DFT results

At the DFT-HSE06 level, hydrogen interstitial defect in amorphous Al-Sn-Zn oxide of metal composition Al:Sn:Zn = 1:2:4 (site with 2 Zn neighbours, averaged over 5 sites) (remark: a learned potential made the glass; probably too shallow; leaves out levels buried in the valence band) shows a filled H KS level vs. CBM, -1 charge state of -2.15 eV.
According to DD-PBE0, interstitial hydrogen in amorphous indium scandium oxide (In:Sc = 5:1) (average over sites) (remark: a learned potential made the glass; leaves out levels buried in the valence band, so may be too shallow) has a filled H KS level vs. CBM, -1 charge state of -2.68 eV.
At the DFT-HSE06 level, hydrogen interstitial defect in amorphous In-Ga-Mg oxide of metal composition In:Ga:Mg = 1:1:1 (average over sites) (remark: a learned potential made the glass; probably too shallow; leaves out levels buried in the valence band, so may be too shallow) shows a filled H KS level vs. CBM, -1 charge state of -2.42 eV.